Task: estimate the r2SCAN on HSE06 geometries result for Co incorporated on the Ga sublattice in beta-gallium oxide (space group C2/m) (charge -1, spin 3/2, on the Ga site with 6 O at a mean 2.00 Å, about Cs symmetry, nucleus: Ga with 4 O at 1.84 Å, 3.44 Å from the atom with the most spin, mean of 2 alike).
Answer: CQ(⁶⁹Ga) -15.3 MHz and Voronoi atomic spin population ρ 0.002 electrons

Task: estimate the ωB97M-V//ωB97X-D3(BJ) result for gaseous ZnMe(tBu) (name: (tert-butyl)(methyl)zinc) (remark: not checked against measurements; more diffuse functions might bind the anion more; the ion is at best metastable).
Answer: adiabatic electron affinity -0.41 eV and vertical detachment energy of the anion 0.17 eV

Task: estimate the HSE06 ΔSCF result for a Hf atom (bonded to 5 O at 2.05 to 2.23 Å and 1 Si at 2.75 Å; 2.0 Å from the defect's centre; 1.2 Å into the monoclinic HfO2 from the interface) at an O vacancy (charge -1; spin moment 1 μB; 0.5 Å into the monoclinic HfO2 from the interface) in a stack of monoclinic HfO₂(001)/amorphous SiO₂ stack (remark: atoms' shifts narrowly missed their lab check; one small model of the interface; the mean of any spin-split line; includes a move of the unpaired electrons, which photoemission may not show; the frozen core made Hf's shifts 21% too large in test molecules).
Answer: ΔEB(Hf 4f) relative to the average inside defect-free monoclinic HfO₂ -1.56 eV

Task: estimate the r2SCAN+rVV10 result for the reaction Hf-O + H2O → Hf-OH + H-O of one molecule with one Hf-O bond in amorphous Hf₂Si₂O₅N₂ network (one typical site, r(Hf–O) = 2.36 Å, CN of attacked Hf = 6 O + 1 N, CN of leaving O = 3 Hf, θ(Hf–O–Hf) = 91°, 124° from the reacting bond) (remark: this method missed its lab check on reaction energies; a learned potential made the glass; other bonds change too; the search is unsure in glasses with a metal).
Answer: product-state energy with the free molecule plus empty glass as the zero of energy (negative = more stable) 0.78 eV

Q: What does r2SCAN+rVV10 give for tetragonal (P42/nmc) Hf0.5Zr0.5O2 with Ga on 6.25% of the cation sites and compensating vacancies on 1.56% of the O sites (clamped to the polar phase's (001) plane at -3% biaxial strain, in its own lowest orientation, one quasi-random Hf15Zr15Ga2O63 cell)?
A: The effective coordination number (ECN) of O is 3.1 and the d_mean(O), bond length is 2.102 Å.

Task: estimate the r2SCAN meta-GGA result for H interstitial near the Si₄O₅N₂–Si(001) interface (interface 2, 8.2 Å deep in Si, 2 bonded Si neighbours when charged +1, 1 when charged -1) (remark: one site in one model; the same calculation in HSE06 missed its lab check).
Answer: U_eff (q = 0) 0.02 eV

Task: estimate the RPBE//rev-vdW-DF2 result for the conversion of adsorbed RhCl(PF₃)₂ and adsorbed zinc into adsorbed Rh(PF₃)₂ and adsorbed ZnCl on Rh(111) (remark: the saddle is only one stage's, and another may be higher; DFT didn't follow the whole path; the top lies below the separated reactants or products).
Answer: E_act vs. separately adsorbed reactants -0.06 eV

Q: What does r2SCAN meta-GGA give for an O atom (neighbours Ga at 1.86 Å (which has 5 O), Zn at 1.96 Å (4 O), In at 2.29 Å (5 O); H at 2.18 Å; 2.18 Å from the defect) at interstitial H (charge 0; as H on metal; nearest metals Zn at 1.9 Å, Ga at 2.7 Å, Ga at 3.0 Å, Ga at 3.2 Å and Zn at 3.4 Å) in amorphous mixed oxide of indium, gallium and zinc in the atomic proportions 1:2:1 (remark: a learned potential made the glass; the structure isn't a minimum in HSE06; this form is never the stable one in HSE06)?
A: The one-third of the trace of the ¹⁷O hyperfine tensor is -69.0 MHz, the principal value of A(¹⁷O) with the smallest magnitude is -42.0 MHz, the ¹⁷O hyperfine principal value (intermediate in magnitude) is -43.0 MHz and the largest-magnitude ¹⁷O A-tensor principal component is -123 MHz.